Calculated properties

We ran r²SCAN+SOC on Nb15Rh in Pm-3m and found that its average DOS within approximately ±0.4 eV of the Fermi level is 1.123 states/eV per atom.
When Ni incorporated on the vanadium sublattice (12-fold site) in V3B2 in P4/mbm (16.7% Ni) is calculated with HSE06, the average DOS within approximately ±0.4 eV of the Fermi level is 0.375 states/eV per atom.
We ran HSE06+D3(BJ) on Sb incorporated on the Se sublattice (site 4 of 7) in VMo3Se7Te in P3m1 (1 in 21) and found that its average DOS within approximately ±0.4 eV of the Fermi level is 0.102 states/eV per atom, its spin polarisation in the vicinity of the Fermi level is -47.77 %, its total spin moment m_s of the cell is 3.879 Bohr magnetons and its largest local magnetic moment (spin contribution) is 1.422 Bohr magnetons.
We ran HISS on a neutral vacant Ag site in InZn3Ag3 in P6_3/m (28-atom cell) and found that its average DOS within approximately ±0.4 eV of the Fermi level is 0.226 states/eV per atom.
When the neutral Zn self-interstitial in ZnAu3Y4 in Pmm2 (32-atom cell) is calculated with SOGGA, the average DOS within approximately ±0.4 eV of the Fermi level is 0.806 states/eV per atom.
When Re incorporated on the Al sublattice in L12 titanium trialuminide (1 in 24) is calculated with r²SCAN+SOC, the average DOS within approximately ±0.4 eV of the Fermi level is 0.457 states/eV per atom.
We ran PBEsol on Cu incorporated on the Pt sublattice in PtSbTe in P2_13 (1 in 8) and found that its average DOS within approximately ±0.4 eV of the Fermi level is 0.416 states/eV per atom.
We ran r2SCAN on Mg incorporated on the Ti sublattice in RhTiAs in P31m (1 in 9) and found that its average DOS within approximately ±0.4 eV of the Fermi level is 0.696 states/eV per atom.
We ran r2SCAN on a neutral Fe vacancy in TiFeSi in Pnma (24-atom cell) and found that its average DOS within approximately ±0.4 eV of the Fermi level is 0.541 states/eV per atom.
When a neutral vacant Sn site in SnAu4Y in P4/mmm (24-atom cell) is calculated with LDA (VWN), the average DOS within approximately ±0.4 eV of the Fermi level is 0.381 states/eV per atom.
When Ta substituting for Ti in ScHfTi2Sb2 in I4mm (1 in 10) is calculated with PBEsol, the average DOS within approximately ±0.4 eV of the Fermi level is 0.775 states/eV per atom.
We ran HSE06 on Fe4MnSc in F-43m and found that its average DOS within approximately ±0.4 eV of the Fermi level is 0.605 states/eV per atom, its spin polarisation in the vicinity of the Fermi level is -52.16 % and its largest local magnetic moment (spin contribution) is 4.194 Bohr magnetons.
We ran r²SCAN+SOC on a neutral vacant Tl site (next to 5 K, 1 Na and 6 Tl) in Tl13Na3K8 in R-3m (24-atom cell) (remark: doubtful: the average over energy may be far from the value at the Fermi level itself, and can even change the other way) and found that its average DOS within approximately ±0.4 eV of the Fermi level is 0.338 states/eV per atom.
We ran r²SCAN+SOC on In8Au2Ir2CaSr3 in Cm and found that its average DOS within approximately ±0.4 eV of the Fermi level is 0.442 states/eV per atom.
We ran LDA on InAgMg3 in Pm-3m and found that its average DOS within approximately ±0.4 eV of the Fermi level is 0.320 states/eV per atom.
We ran OFR2 on Zn4Ti7HfN4 in C2/m (close pair) and found that its average DOS within approximately ±0.4 eV of the Fermi level is 0.508 states/eV per atom.
When Fe substituting for Au in A15 Ta3Au in Pm-3n (1 in 8) is calculated with HSE12s, the average DOS within approximately ±0.4 eV of the Fermi level is 0.849 states/eV per atom.
We ran r²SCAN+SOC on AuZr in P4/mmm and found that its average DOS within approximately ±0.4 eV of the Fermi level is 0.953 states/eV per atom.
When Y8SiBi3Te4 in R-3m is calculated with r2SCAN, the average DOS within approximately ±0.4 eV of the Fermi level is 0.354 states/eV per atom.
We ran rSCAN on neutral antisite Sn on the Pd sublattice (site 2 of 5) in Sn3Pd12Nb in P4/mmm (32-atom cell) and found that its average DOS within approximately ±0.4 eV of the Fermi level is 0.462 states/eV per atom.
When La incorporated on the Y sublattice in Ga3Y in Pm-3m (1 in 8) is calculated with LDA (remark: doubtful), the average DOS within approximately ±0.4 eV of the Fermi level is 0.367 states/eV per atom.
We ran PBEsol on MoCo2Cu in I4/mmm (remark: doubtful: it relaxed to a cell whose proportions differ from the given one's by over 8%) and found that its average DOS within approximately ±0.4 eV of the Fermi level is 0.790 states/eV per atom, its G_VRH is 110.7 GPa, its Young's modulus (Voigt–Reuss–Hill average) is 291.1 GPa, its ν_VRH is 0.316, its isotropic aggregate V_P is 6.404 km s⁻¹ and its v_t (polycrystal) is 3.324 km s⁻¹.
We ran optB88-vdW on Ti5W3Si8 in Pmm2 and found that its average DOS within approximately ±0.4 eV of the Fermi level is 0.578 states/eV per atom.
When Pt incorporated on the Pd sublattice in Ag2PdY3 in P4/mmm (1 in 4) is calculated with r²SCAN+rVV10, the average DOS within approximately ±0.4 eV of the Fermi level is 0.677 states/eV per atom.